SrGaAl2Si (space group P-3m1) was studied in DFT-PBE (remark: without LO-TO splitting), where its highest optical phonon frequency at Γ equals 346 cm-1.
CeCo2KO6 (space group P4/mmm, tetragonal) was studied in DFT-PBEsol, where its mean density of states in a window of roughly ±0.2 eV centred on EF equals 0.463 states/eV per atom, its spin polarisation near the Fermi level equals -51.21 % and its largest local magnetic moment (spin contribution) equals 1.331 μB.
cubic O3PbTi was studied in DFT-PBE, where its E_f equals -2.25 eV/atom. When O3PbTi (macedonite, P4mm) is measured, the formation enthalpy is -1198.7 kJ/mol (298.15 K).
MgO (space group P42/mnm, tetragonal) was studied in PET-OMat-S (machine-learned potential), where its G_Hill equals 40.11 GPa, its E_Hill equals 106.8 GPa, its elastic stiffness coefficient c11 equals 122.7 GPa, its elastic stiffness coefficient c12 equals 89.68 GPa, its elastic stiffness coefficient c13 equals 87.56 GPa and its elastic stiffness coefficient c33 equals 201.2 GPa. As measured, MgO (Fm-3m) has a Young's modulus of 305 GPa (ceramic). As measured, MgO (periclase, Fm-3m) has a shear modulus of 130.3 GPa (298 K, isotropic average).
InGaAlSb3 (space group Pmm2) was studied in DFT-PBEsol, where its E_f equals -0.09 eV/atom.
Ca3F8Sr (space group Pm-3m, cubic) (+3% [111] uniaxial strain) was studied in DFT-PBEsol, where its softest optical mode frequency at q = 0 (negative if unstable) equals 102.0 cm-1, its average electronic part of the relative permittivity equals 2.300, its polarization-averaged long-wavelength refractive index equals 1.517 and its linear birefringence (e-ray index minus o-ray index) equals -0.006.
Within LAK, a 2D form of BiSbSnTe4 (remark: doubtful) is found to have an ionization energy of 4.98 eV.
A 2D form of BrCl3N4Si4 was studied in DFT-PBE (remark: doubtful), where its ionization energy equals 6.33 eV.
GaP (space group F-43m, cubic) (at the lattice parameters of InP) was studied in DFT-PBEsol (remark: doubtful: the gap is so narrow that the bands may be crossed or inverted), where its calculated smallest valence-to-conduction band gap at the same k-point equals 0.074 eV. In the lab, unstrained GaP (sphalerite, F-43m) shows a smallest direct gap of 2.9 eV.
BiNbO6Pb2 (space group Pmm2, orthorhombic) (at 6 GPa) was studied in mBJ, where its me* equals 1.49 m_0.
Within DFT (r2SCAN), a sheet of SnSe2 (on the lattice of SnS2) is found to have an avg. NN distance rNN of 2.670 Å, a vertical distance between the top and bottom atoms of 3.250 Å and an average Se-site bond length (3 nearest neighbors) of 2.670 Å.
Within PBE+D3(BJ), AlCdInO4 (space group R3m, rhombohedral) is found to have a calculated smallest valence-to-conduction band gap at the same k-point of 1.174 eV.